crystal; space group; system; experiment; theory; result
Ti2AlC MAX phase; P63/mmc, hexagonal; -; a = 3.04 Å (Cr2AlC type), density = 4.11 g/cm³ (theoretical density from lattice parameters); PBEsol; "unit-cell parameter a 3.038 Å; lattice parameter c 13.64 Å; mass density 4.104 g cm⁻³; nearest-neighbor distance averaged over all atoms 2.285 Å; min. internuclear distance 2.090 Å"
TiSnS3Se; P3m1, trigonal; tantalum on the titanium site (TaTi), 1 in 4; -; PBE+D3(BJ); "unit-cell parameter a 3.551 Å; lattice parameter c 11.72 Å; average distance from the dopant site to its 6 nearest neighbors 2.533 Å; relative variation of the volume per atom 0.193 %"
Li3Au; Fm-3m, cubic; -; a = 6.302 Å (Fe3Al type (D0_3)); PBEsol; "unit-cell parameter a 6.256 Å; mass density 5.909 g cm⁻³; nearest-neighbor distance averaged over all atoms 2.709 Å; min. internuclear distance 2.709 Å"
InPS4; I-4, tetragonal; germanium on the phosphorus site (GeP), 1 in 5; -; LDA; "unit-cell parameter a 5.454 Å; lattice parameter c 9.139 Å; average distance from the dopant site to its 4 nearest neighbors 2.203 Å; relative variation of the volume per atom 0.320 %"
In3SbS2Se4; Cm, monoclinic; -; -; PBE+D3(BJ); "unit-cell parameter a 6.907 Å; b-axis length 3.919 Å; lattice parameter c 18.56 Å; conventional unit cell angle β 90.42 deg"
PbGe; P3m1, trigonal; antimony on the lead site (SbPb) (site 1 of 3), 1 in 12; -; PBEsol; "unit-cell parameter a 3.894 Å; lattice parameter c 11.89 Å; average distance from the dopant site to its 13 nearest neighbors 3.523 Å; relative variation of the volume per atom -0.832 %"
Ge2NbTiO8; C222, orthorhombic; -; -; PBEsol; "unit-cell parameter a 5.300 Å; b-axis length 9.855 Å; lattice parameter c 5.299 Å; mass density 4.968 g cm⁻³; nearest-neighbor distance averaged over all atoms 1.914 Å; Nb–neighbour distance averaged over the 6 closest atoms 1.997 Å"
PdAuSn6Bi2; P2, monoclinic; -; -; PBEsol; "unit-cell parameter a 6.558 Å; b-axis length 6.558 Å; lattice parameter c 6.685 Å; mass density 9.436 g cm⁻³; nearest-neighbor distance averaged over all atoms 2.825 Å; conventional unit cell angle β 118.7 deg"
InBP2; R3m, rhombohedral; selenium on the phosphorus site (SeP) (4-fold site), 1 in 14; -; PBE; "unit-cell parameter a 3.665 Å; lattice parameter c 19.19 Å; average distance from the dopant site to its nearest neighbor 2.085 Å; relative variation of the volume per atom 0.408 %"
Ta3Ge2Si4; C222, orthorhombic; -; -; PBE; "unit-cell parameter a 4.867 Å; b-axis length 8.464 Å; lattice parameter c 6.670 Å; mass density 9.675 g cm⁻³; nearest-neighbor distance averaged over all atoms 2.589 Å; min. internuclear distance 2.539 Å"
Zr2NbC2N; P-3m1, trigonal; -; -; PBEsol; "unit-cell parameter a 3.230 Å; lattice parameter c 7.857 Å; mass density 7.331 g cm⁻³; nearest-neighbor distance averaged over all atoms 2.269 Å; min. internuclear distance 2.254 Å"
lanthanum copper oxytelluride (LaCuOTe); P4/nmm, tetragonal; antimony on the tellurium site (SbTe), 1 in 8; -; r2SCAN; "unit-cell parameter a 4.169 Å; lattice parameter c 9.421 Å; average distance from the dopant site to its 4 nearest neighbors 2.573 Å; relative variation of the volume per atom 0.127 %"